First-principles data

Task: estimate the r²SCAN+rVV10 result for an unsupported 12-cation-layer HfO2 (100) slab cleaved from the monoclinic P21/c phase (bare) (remark: the same calculation in HSE06 missed its lab check; the k-mesh can miss a band edge).
Answer: ionisation energy I from bulk Ev (mean of top and bottom faces) 7.91 eV

Task: estimate the one-shot HSE06 on r²SCAN+rVV10 orbitals and geometries result for a free-standing (100) film of 6 cation layers cut from antipolar orthorhombic (Pbca) Hf0.5Zr0.5O2 (indexed on a 10.0 × 5.2 × 5.1 Å cell, Hf and Zr in alternate planes, at -1.5% biaxial strain, bare) (remark: not checked against measurements; the k-mesh can miss a band edge).
Answer: ionization energy of the surface with the higher vacuum level 8.26 eV, ionisation energy on the lower-vacuum-level side 7.95 eV, EA (higher-vacuum-level surface) 3.04 eV, electron affinity (EA) on the lower-vacuum-level side 2.72 eV and calculated band-gap energy (counting any surface states) 5.22 eV

Q: What does r²SCAN+rVV10 give for a polar o-phase (Pca21) ZrO2 (010) film with 2 layers of metal ions and vacuum on both sides (polar axis c, with 2 × (O replaced by 2 F) on each face per 27 Å² cell) (remark: not checked against measurements; the film left that phase as it relaxed, and what it became depends on the search; the k-mesh can miss a band edge)?
A: The ionization energy averaged over both surfaces is 7.97 eV, the EA (average of both surfaces) is 3.26 eV and the calculated band-gap energy (counting any surface states) is 4.71 eV.